crystal & symmetry & system & functional & result \\
\hline
Ru2Co3 & - & (001) film, about 13 Å thick ({110} on the underlying cubic axes), with Ir for the outermost Ru & PBEsol+DMFT & largest lasting moment of a d shell in the paramagnet 0.697 μB; largest instantaneous moment of a d shell 1.610 μB; mass enhancement of the quasiparticles 1.831 \\
Mg5RhAg & P4/mmm, tetragonal & neutral Ag interstitial, simulation box of 28 atoms & mBEEF & density of states within about 0.4 eV of the Fermi level 0.392 states/eV per atom \\
Sc2GeSe & R-3m & - & DFT (PBEsol) & density of states within about 0.4 eV of the Fermi level 0.288 states/eV per atom \\
Na2ZnSiSe4 & I-4 & (100) surface, 10.0 Å film & hybrid DFT (HSE06) & ionization potential 6.35 eV \\